DFT results

## YbPtAl (Pnma), (101) surface
RPBE results
adsorption energy of H by RPBE: -0.31 eV

## La3Co4Ge2Si2 (I4/mmm), (001) surface
RPBE results
adsorption energy of H by RPBE: -0.25 eV
adsorption energy of N by RPBE: -0.50 eV
adsorption energy of H less that of N by RPBE: 0.25 eV

## (001)-oriented Ga2ZnRuNi2 surface (Amm2)
RPBE results
adsorption energy of H by RPBE: -0.37 eV
adsorption energy of CH3 by RPBE: 0.97 eV
adsorption energy of H less that of CH3 by RPBE: -1.34 eV

## Mg2Ni2GeSi (P4/nmm), (001) surface
RPBE results
adsorption energy of H by RPBE: 0.24 eV
adsorption energy of CH3 by RPBE: 0.95 eV
adsorption energy of H less that of CH3 by RPBE: -0.70 eV